Relaxed structures from a DFT study of Ge on Si's site at the Frank partial of vacancy type in Si (Fd-3m)

They can include metastable forms and reference structures, such as a clean host or a free molecule. Learned potentials proposed many of the starting structures, and made any amorphous part.

The defect in the dipole's cell (GeSi615), relaxed in r2SCAN:
616
Lattice="21.269 -20.057 -2.2998 19.0102 20.057 1.6686 0 0 15.3992" pbc="T T T"
Si 31.865 -7.052 -0.559
Si 34.041 -6.045 -0.589
Si 34.051 -3.649 -0.614
Si 29.59 -3.133 -0.611
Si 36.286 -2.787 -0.623
Si 23.001 -13.381 -0.362
Si 23.031 -11.029 -0.366
Si 29.717 -10.592 -0.448
Si 25.259 -10.155 -0.395
Si 25.291 -7.795 -0.395
Si 20.736 -7.297 -0.357
Si 27.481 -6.788 -0.434
Si 20.727 -4.991 -0.352
Si 27.509 -4.41 -0.419
Si 22.927 -4.213 -0.361
Si 18.591 -1.136 -0.365
Si 18.444 -17.276 -0.339
Si 20.717 -16.522 -0.347
Si 20.746 -14.172 -0.341
Si 16.188 -13.322 -0.304
Si 16.201 -10.96 -0.295
Si 18.483 -10.341 -0.33
Si 18.497 -8.023 -0.337
Si 14.018 -6.884 -0.294
Si 14.034 -4.55 -0.33
Si 16.34 -4.171 -0.344
Si 22.746 -1.934 -0.29
Si 11.761 -9.719 -0.196
Si 11.729 -7.331 -0.165
Si 24.852 -1.112 -0.216
Si 7.361 -6.056 -0.085
Si 24.824 1.154 -0.119
Si 7.394 -3.638 -0.043
Si 9.663 -2.888 -0.048
Si 2.824 -0.381 0.042
Si 27.101 1.39 0.033
Si 7.314 0.439 0.13
Si 9.549 -0.349 0.241
Si 30.75 0.38 1.049
Si 32.974 -0.423 1.185
Si 30.738 -3.892 1.315
Si 32.915 -2.861 1.307
Si 13.176 -1.369 1.277
Si 39.708 -0.379 1.303
Si 37.461 0.396 1.279
Si 30.725 -6.321 1.366
Si 15.454 -1.138 1.434
Si 30.624 2.909 1.363
Si 32.892 3.656 1.363
Si 32.925 6.074 1.405
Si 26.373 -13.253 1.536
Si 26.4 -10.876 1.524
Si 28.58 -9.876 1.483
Si 28.616 -7.486 1.478
Si 24.124 -7.134 1.538
Si 26.31 -3.854 1.53
Si 15.428 1.127 1.531
Si 28.555 7.347 1.485
Si 28.524 9.735 1.517
Si 21.866 -17.286 1.575
Si 24.124 -16.487 1.568
Si 17.322 -14.124 1.613
Si 24.145 -14.124 1.56
Si 19.599 -13.422 1.588
Si 19.626 -11.083 1.59
Si 21.88 -10.313 1.564
Si 15.11 -10.098 1.638
Si 21.898 -7.981 1.563
Si 15.107 -7.753 1.625
Si 17.396 -7.243 1.592
Si 17.416 -4.945 1.582
Si 24.122 -4.806 1.554
Si 19.634 -4.226 1.577
Si 12.966 -3.657 1.594
Si 19.603 -1.921 1.569
Si 21.745 -1.149 1.632
Si 17.535 1.949 1.607
Si 26.249 4.567 1.648
Si 26.266 6.901 1.614
Si 21.802 10.357 1.65
Si 24.084 10.977 1.615
Si 24.097 13.339 1.624
Si 12.837 -10.65 1.711
Si 26.059 -1.567 1.714
Si 21.692 1.152 1.683
Si 17.357 4.228 1.68
Si 23.944 4.187 1.662
Si 12.774 4.423 1.739
Si 19.557 5.006 1.67
Si 19.548 7.312 1.676
Si 14.993 7.809 1.714
Si 21.787 8.038 1.656
Si 15.025 10.169 1.715
Si 17.253 11.043 1.686
Si 17.283 13.396 1.682
Si 19.539 14.187 1.662
Si 19.568 16.537 1.668
Si 21.841 17.291 1.66
Si 8.415 -7.002 1.823
Si 10.659 -6.373 1.786
Si 10.662 -3.953 1.835
Si 23.833 1.917 1.787
Si 12.803 6.801 1.753
Si 10.569 10.601 1.766
Si 3.98 -3.553 1.91
Si 6.25 -2.803 1.899
Si 3.999 2.802 1.943
Si 10.694 3.147 1.932
Si 6.233 3.663 1.935
Si 6.244 6.058 1.909
Si 8.421 7.059 1.877
Si 6.198 -0.389 2.029
Si 27.656 0.148 2.014
Si 3.962 0.408 1.979
Si 10.566 0.681 2.222
Ge 29.731 -0.684 2.955
Si 12.604 -0.12 3.144
Si 34.083 0.406 3.141
Si 34.05 -3.648 3.236
Si 29.592 -3.186 3.242
Si 36.285 -2.787 3.227
Si 36.32 -0.392 3.191
Si 31.864 -7.049 3.293
Si 34.04 -6.044 3.261
Si 34.033 2.82 3.272
Si 36.304 3.569 3.261
Si 29.623 3.967 3.336
Si 31.87 7.018 3.347
Si 29.717 -10.592 3.403
Si 27.478 -6.798 3.416
Si 27.502 -4.424 3.431
Si 16.449 -1.902 3.38
Si 29.626 6.388 3.385
Si 18.443 -17.276 3.51
Si 20.716 -16.523 3.503
Si 20.745 -14.172 3.509
Si 23.001 -13.382 3.488
Si 16.189 -13.322 3.547
Si 23.03 -11.03 3.484
Si 18.483 -10.341 3.52
Si 25.258 -10.158 3.455
Si 18.497 -8.023 3.513
Si 25.288 -7.8 3.455
Si 20.736 -7.297 3.493
Si 20.727 -4.991 3.498
Si 14.034 -4.55 3.52
Si 16.34 -4.171 3.506
Si 22.927 -4.213 3.489
Si 18.591 -1.136 3.485
Si 18.539 1.164 3.536
Si 14.22 1.583 3.451
Si 25.178 7.769 3.544
Si 25.174 10.114 3.532
Si 27.448 10.667 3.46
Si 16.201 -10.96 3.555
Si 14.018 -6.884 3.556
Si 22.748 -1.935 3.562
Si 24.855 -1.111 3.637
Si 20.68 1.936 3.599
Si 27.318 3.674 3.575
Si 13.973 3.869 3.639
Si 20.65 4.242 3.592
Si 16.162 4.821 3.615
Si 22.868 4.961 3.587
Si 16.16 7.148 3.631
Si 22.888 7.259 3.578
Si 18.386 7.996 3.606
Si 18.405 10.328 3.606
Si 13.884 10.889 3.645
Si 20.659 11.098 3.58
Si 13.911 13.266 3.634
Si 20.685 13.437 3.582
Si 16.139 14.138 3.61
Si 22.962 14.14 3.557
Si 16.16 16.502 3.602
Si 18.418 17.301 3.595
Si 11.761 -9.719 3.654
Si 11.729 -7.331 3.685
Si 24.826 1.155 3.735
Si 11.668 7.496 3.691
Si 11.705 9.886 3.686
Si 7.361 -6.056 3.765
Si 7.394 -3.637 3.806
Si 9.663 -2.888 3.802
Si 9.562 6.326 3.8
Si 2.823 -0.381 3.892
Si 0.577 0.394 3.868
Si 27.103 1.387 3.89
Si 7.368 2.876 3.863
Si 9.549 3.895 3.85
Si 7.314 0.439 3.979
Si 9.549 -0.348 4.09
Si 32.978 -0.423 5.049
Si 30.753 0.38 4.966
Si 13.176 -1.369 5.127
Si 37.46 0.396 5.128
Si 30.725 -6.322 5.223
Si 30.74 -3.892 5.178
Si 32.916 -2.862 5.159
Si 39.707 -0.379 5.152
Si 30.624 2.912 5.226
Si 32.893 3.657 5.216
Si 28.58 -9.876 5.335
Si 28.616 -7.486 5.33
Si 15.454 -1.138 5.284
Si 32.925 6.075 5.256
Si 28.555 7.347 5.334
Si 21.866 -17.286 5.425
Si 24.124 -16.487 5.418
Si 24.146 -14.124 5.41
Si 19.6 -13.422 5.438
Si 26.373 -13.253 5.387
Si 19.626 -11.083 5.44
Si 26.4 -10.876 5.375
Si 21.88 -10.313 5.414
Si 21.898 -7.981 5.413
Si 17.396 -7.243 5.441
Si 24.124 -7.134 5.388
Si 17.416 -4.945 5.431
Si 24.121 -4.807 5.404
Si 19.634 -4.227 5.426
Si 26.31 -3.856 5.381
Si 12.966 -3.657 5.444
Si 19.602 -1.921 5.419
Si 15.428 1.127 5.381
Si 28.524 9.735 5.366
Si 17.323 -14.124 5.463
Si 15.11 -10.097 5.488
Si 15.107 -7.753 5.475
Si 21.744 -1.149 5.482
Si 21.691 1.151 5.534
Si 17.535 1.95 5.457
Si 17.357 4.228 5.529
Si 23.944 4.187 5.513
Si 26.25 4.566 5.498
Si 19.557 5.006 5.52
Si 26.266 6.9 5.464
Si 19.548 7.312 5.526
Si 21.787 8.038 5.506
Si 21.802 10.357 5.499
Si 17.253 11.044 5.535
Si 24.084 10.977 5.465
Si 24.097 13.339 5.474
Si 17.283 13.396 5.532
Si 19.539 14.187 5.511
Si 19.568 16.537 5.518
Si 21.841 17.291 5.51
Si 12.837 -10.65 5.561
Si 10.659 -6.373 5.635
Si 26.067 -1.569 5.565
Si 23.832 1.917 5.639
Si 12.774 4.423 5.588
Si 12.803 6.801 5.603
Si 14.993 7.809 5.564
Si 15.025 10.169 5.564
Si 10.568 10.603 5.617
Si 8.415 -7.002 5.673
Si 10.662 -3.953 5.685
Si 6.25 -2.803 5.748
Si 8.421 7.06 5.727
Si 3.98 -3.553 5.759
Si 3.962 0.408 5.829
Si 3.999 2.802 5.793
Si 10.693 3.147 5.782
Si 6.233 3.663 5.784
Si 6.244 6.058 5.759
Si 6.198 -0.389 5.878
Si 27.682 0.136 5.871
Si 10.566 0.681 6.072
Si 29.715 -0.665 6.807
Si 36.327 -0.393 7.044
Si 12.603 -0.119 6.994
Si 34.093 0.405 6.997
Si 31.865 -7.052 7.146
Si 34.041 -6.045 7.111
Si 34.051 -3.649 7.086
Si 29.591 -3.135 7.09
Si 36.286 -2.788 7.078
Si 34.036 2.82 7.123
Si 36.305 3.569 7.111
Si 16.449 -1.902 7.23
Si 29.622 3.974 7.189
Si 29.625 6.392 7.236
Si 31.87 7.019 7.198
Si 23.001 -13.381 7.338
Si 23.031 -11.029 7.334
Si 29.717 -10.593 7.253
Si 25.259 -10.155 7.305
Si 25.291 -7.795 7.305
Si 20.736 -7.297 7.343
Si 27.481 -6.789 7.266
Si 20.727 -4.991 7.348
Si 27.51 -4.41 7.281
Si 22.927 -4.213 7.339
Si 18.59 -1.136 7.335
Si 14.219 1.583 7.301
Si 27.448 10.667 7.309
Si 18.445 -17.276 7.361
Si 20.717 -16.522 7.353
Si 20.746 -14.172 7.358
Si 16.188 -13.323 7.396
Si 16.201 -10.961 7.405
Si 18.482 -10.341 7.37
Si 18.497 -8.023 7.363
Si 14.018 -6.884 7.406
Si 14.034 -4.55 7.37
Si 16.339 -4.171 7.356
Si 22.75 -1.934 7.411
Si 18.538 1.164 7.386
Si 20.68 1.936 7.449
Si 27.319 3.673 7.425
Si 20.65 4.242 7.442
Si 22.868 4.961 7.437
Si 22.888 7.259 7.427
Si 25.178 7.769 7.394
Si 25.174 10.114 7.382
Si 20.659 11.098 7.429
Si 20.685 13.437 7.431
Si 22.962 14.14 7.407
Si 18.418 17.301 7.445
Si 11.761 -9.719 7.503
Si 11.729 -7.331 7.535
Si 24.858 -1.113 7.485
Si 13.973 3.869 7.489
Si 16.162 4.821 7.464
Si 16.16 7.148 7.481
Si 11.668 7.496 7.541
Si 18.386 7.996 7.456
Si 11.705 9.886 7.536
Si 18.405 10.328 7.455
Si 13.884 10.889 7.495
Si 13.911 13.266 7.483
Si 16.139 14.138 7.46
Si 16.16 16.502 7.452
Si 7.361 -6.056 7.614
Si 24.831 1.153 7.583
Si 7.394 -3.637 7.656
Si 9.663 -2.888 7.651
Si 2.823 -0.381 7.741
Si 0.577 0.394 7.717
Si 27.109 1.384 7.739
Si 7.368 2.876 7.713
Si 9.549 3.895 7.7
Si 9.562 6.326 7.651
Si 7.314 0.439 7.829
Si 9.549 -0.348 7.94
Si 30.735 0.364 8.784
Si 32.971 -0.424 8.892
Si 30.736 -3.882 9.021
Si 32.916 -2.862 9.008
Si 13.175 -1.369 8.976
Si 39.71 -0.379 9.004
Si 37.464 0.396 8.98
Si 30.723 -6.314 9.07
Si 15.453 -1.138 9.134
Si 30.621 2.905 9.07
Si 32.891 3.654 9.065
Si 32.924 6.073 9.106
Si 26.373 -13.252 9.236
Si 26.4 -10.875 9.225
Si 28.58 -9.874 9.184
Si 28.617 -7.484 9.179
Si 24.125 -7.134 9.238
Si 26.311 -3.855 9.23
Si 15.427 1.127 9.23
Si 28.555 7.349 9.185
Si 28.523 9.737 9.217
Si 21.867 -17.286 9.275
Si 24.125 -16.487 9.268
Si 17.322 -14.124 9.313
Si 24.146 -14.123 9.26
Si 19.6 -13.422 9.288
Si 19.626 -11.083 9.29
Si 21.88 -10.313 9.264
Si 15.11 -10.098 9.338
Si 21.898 -7.981 9.263
Si 15.107 -7.753 9.325
Si 17.396 -7.243 9.291
Si 17.416 -4.945 9.281
Si 24.122 -4.806 9.254
Si 19.634 -4.226 9.276
Si 12.965 -3.657 9.293
Si 19.603 -1.921 9.269
Si 21.745 -1.149 9.331
Si 17.534 1.95 9.306
Si 26.249 4.566 9.348
Si 26.266 6.9 9.313
Si 21.802 10.357 9.349
Si 24.084 10.977 9.315
Si 24.097 13.339 9.323
Si 12.837 -10.65 9.41
Si 26.065 -1.569 9.415
Si 21.693 1.152 9.382
Si 17.357 4.229 9.379
Si 23.944 4.186 9.362
Si 12.774 4.423 9.438
Si 19.557 5.006 9.37
Si 19.548 7.313 9.376
Si 14.993 7.809 9.413
Si 21.787 8.039 9.355
Si 15.025 10.169 9.414
Si 17.253 11.044 9.385
Si 17.283 13.396 9.381
Si 19.539 14.187 9.361
Si 19.568 16.537 9.367
Si 21.841 17.291 9.36
Si 8.415 -7.001 9.523
Si 10.659 -6.373 9.485
Si 10.662 -3.953 9.534
Si 23.835 1.917 9.487
Si 12.803 6.801 9.453
Si 10.569 10.601 9.468
Si 3.98 -3.553 9.609
Si 6.25 -2.803 9.598
Si 3.999 2.802 9.643
Si 10.693 3.147 9.632
Si 6.233 3.663 9.634
Si 6.244 6.058 9.609
Si 8.422 7.059 9.577
Si 6.199 -0.389 9.728
Si 27.681 0.135 9.722
Si 3.962 0.408 9.678
Si 10.566 0.681 9.922
Si 29.717 -0.666 10.649
Si 12.603 -0.12 10.844
Si 34.087 0.404 10.842
Si 34.051 -3.649 10.936
Si 29.591 -3.134 10.939
Si 36.286 -2.787 10.927
Si 36.324 -0.393 10.892
Si 31.863 -7.047 10.993
Si 34.041 -6.044 10.961
Si 34.035 2.819 10.972
Si 36.305 3.568 10.961
Si 29.622 3.97 11.035
Si 31.869 7.018 11.047
Si 29.717 -10.591 11.102
Si 27.482 -6.788 11.116
Si 27.51 -4.41 11.13
Si 16.449 -1.901 11.079
Si 29.625 6.39 11.084
Si 18.445 -17.276 11.21
Si 20.717 -16.522 11.202
Si 20.746 -14.172 11.208
Si 23.001 -13.381 11.188
Si 16.188 -13.323 11.246
Si 23.031 -11.029 11.184
Si 18.482 -10.341 11.22
Si 25.26 -10.155 11.155
Si 18.497 -8.023 11.213
Si 25.291 -7.795 11.155
Si 20.736 -7.297 11.192
Si 20.727 -4.991 11.198
Si 14.034 -4.55 11.22
Si 16.339 -4.171 11.205
Si 22.927 -4.213 11.189
Si 18.59 -1.136 11.183
Si 18.538 1.164 11.235
Si 14.219 1.583 11.151
Si 25.177 7.77 11.243
Si 25.174 10.114 11.231
Si 27.447 10.667 11.159
Si 16.201 -10.961 11.254
Si 14.018 -6.884 11.255
Si 22.749 -1.934 11.26
Si 24.857 -1.112 11.335
Si 20.679 1.936 11.297
Si 27.318 3.673 11.274
Si 13.973 3.869 11.338
Si 20.65 4.242 11.291
Si 16.162 4.821 11.314
Si 22.867 4.961 11.286
Si 16.16 7.148 11.33
Si 22.888 7.259 11.277
Si 18.386 7.996 11.305
Si 18.405 10.328 11.305
Si 13.885 10.889 11.345
Si 20.659 11.098 11.279
Si 13.912 13.266 11.334
Si 20.685 13.437 11.281
Si 16.139 14.138 11.31
Si 22.962 14.14 11.257
Si 16.161 16.501 11.302
Si 18.419 17.301 11.295
Si 11.761 -9.719 11.353
Si 11.729 -7.331 11.385
Si 24.83 1.153 11.432
Si 11.668 7.495 11.391
Si 11.706 9.885 11.387
Si 7.361 -6.056 11.464
Si 7.394 -3.637 11.506
Si 9.663 -2.888 11.501
Si 9.562 6.326 11.501
Si 2.825 -0.381 11.592
Si 0.579 0.394 11.567
Si 27.108 1.384 11.589
Si 7.368 2.876 11.562
Si 9.549 3.894 11.55
Si 7.314 0.439 11.679
Si 9.549 -0.348 11.79
Si 30.736 0.364 12.626
Si 32.971 -0.424 12.741
Si 13.176 -1.369 12.826
Si 37.464 0.396 12.827
Si 30.723 -6.314 12.919
Si 30.735 -3.881 12.871
Si 32.916 -2.862 12.858
Si 39.71 -0.379 12.852
Si 30.621 2.904 12.917
Si 32.89 3.653 12.914
Si 28.58 -9.874 13.033
Si 28.617 -7.483 13.028
Si 15.454 -1.138 12.984
Si 32.923 6.073 12.955
Si 28.554 7.349 13.034
Si 21.866 -17.286 13.125
Si 24.124 -16.487 13.118
Si 24.146 -14.123 13.11
Si 19.6 -13.422 13.138
Si 26.373 -13.252 13.086
Si 19.626 -11.083 13.139
Si 26.4 -10.875 13.074
Si 21.88 -10.313 13.113
Si 21.898 -7.981 13.112
Si 17.396 -7.243 13.141
Si 24.125 -7.134 13.088
Si 17.416 -4.945 13.131
Si 24.122 -4.806 13.104
Si 19.634 -4.226 13.126
Si 26.311 -3.855 13.08
Si 12.965 -3.657 13.143
Si 19.602 -1.921 13.118
Si 15.428 1.127 13.08
Si 28.523 9.737 13.066
Si 17.323 -14.124 13.162
Si 15.11 -10.098 13.187
Si 15.107 -7.753 13.175
Si 21.743 -1.148 13.18
Si 21.69 1.152 13.231
Si 17.535 1.95 13.156
Si 17.357 4.228 13.229
Si 23.944 4.187 13.211
Si 26.249 4.568 13.196
Si 19.557 5.006 13.22
Si 26.265 6.901 13.162
Si 19.548 7.312 13.226
Si 21.787 8.039 13.205
Si 21.802 10.357 13.199
Si 17.254 11.043 13.235
Si 24.084 10.977 13.165
Si 24.097 13.339 13.173
Si 17.284 13.396 13.231
Si 19.539 14.187 13.211
Si 19.568 16.537 13.217
Si 21.841 17.291 13.21
Si 12.837 -10.65 13.26
Si 10.659 -6.373 13.335
Si 26.064 -1.568 13.265
Si 23.831 1.917 13.334
Si 12.775 4.423 13.288
Si 12.804 6.8 13.303
Si 14.993 7.809 13.264
Si 15.026 10.169 13.264
Si 10.568 10.604 13.317
Si 8.415 -7.002 13.373
Si 10.662 -3.953 13.384
Si 6.25 -2.803 13.448
Si 8.422 7.06 13.427
Si 3.98 -3.553 13.459
Si 3.962 0.408 13.529
Si 3.999 2.802 13.493
Si 10.694 3.147 13.482
Si 6.233 3.663 13.484
Si 6.244 6.058 13.459
Si 6.199 -0.389 13.578
Si 27.679 0.136 13.571
Si 10.566 0.681 13.772
Si 29.717 -0.664 14.492
Si 36.327 -0.393 14.739
Si 12.604 -0.12 14.694
Si 34.093 0.405 14.688
Si 34.036 2.819 14.821
Si 36.305 3.569 14.81
Si 16.449 -1.901 14.929
Si 29.621 3.973 14.882
Si 29.625 6.391 14.933
Si 31.869 7.019 14.896
Si 14.22 1.583 15.001
Si 27.447 10.667 15.009
Si 18.539 1.164 15.085
Si 20.68 1.936 15.148
Si 27.317 3.677 15.122
Si 20.65 4.242 15.141
Si 22.868 4.961 15.136
Si 22.888 7.259 15.127
Si 25.177 7.769 15.093
Si 25.174 10.114 15.081
Si 20.659 11.098 15.129
Si 20.685 13.437 15.131
Si 22.962 14.14 15.107
Si 18.419 17.301 15.145
Si 13.973 3.869 15.189
Si 16.162 4.821 15.164
Si 16.16 7.148 15.181
Si 11.668 7.495 15.24
Si 18.386 7.996 15.156
Si 11.706 9.885 15.234
Si 18.405 10.328 15.155
Si 13.885 10.889 15.194
Si 13.912 13.266 15.183
Si 16.139 14.138 15.159
Si 16.161 16.501 15.152
Si 9.562 6.326 15.35
Si 0.577 0.394 15.417
Si 7.368 2.876 15.412
Si 9.549 3.894 15.4
